First-principles data

Calculations on a 2D slab of magnesium dichloride with PET-OMat-S+D3(BJ) (machine-learned potential) yield a formation energy of -2.1 eV per atom. Calculations on TaWN in R-3m (4 + 4 superlattice) with PBEsol yield a formation energy of -0.7 eV per atom. Calculations on a 2D slab of Sb2Se2Te with PET-MAD-S 1.6+D3(BJ) (machine-learned potential) yield a formation energy of -0.2 eV per atom. With PBEsol, we obtain for Hg2Zn2TeSSe2 in R3m (2 + 2 superlattice) a formation energy of -0.4 eV per atom. With SevenNet-l3i5 (machine-learned potential), we obtain for VTiC2 in R-3m a formation energy of -0.7 eV per atom. Calculations on Ga2Al2SiCO2 in P3m1 (superlattice period 2 + 2) with PW91 (remark: doubtful: it includes the strain energy of another functional's geometry) yield a formation energy of -0.6 eV per atom. Calculations on SrCo2As2 in I4/mmm with PBE yield a formation energy of -0.6 eV per atom. Calculations on AlInGa2Sb4 in P3m1 (superlattice period 1 + 1) with PBEsol yield a formation energy of -0.1 eV per atom. With RPBE, we obtain for Bi2ScAlO6 in R3 (superlattice period 1 + 1) (remark: doubtful: it includes the strain energy of another functional's geometry) a formation energy of -2.0 eV per atom. With LDA, we obtain for lithium tellurite in Cc a formation energy of -1.9 eV per atom. Calculations on AlSb in F-43m with PBE yield a formation energy of -0.2 eV per atom. As measured, it has a formation enthalpy of -12.034 kcal/mol (298 K). Calculations on HfZrN in P-42_1m (superlattice period 2 + 2) with SevenNet-l3i5 (machine-learned potential) yield a formation energy of -1.3 eV per atom.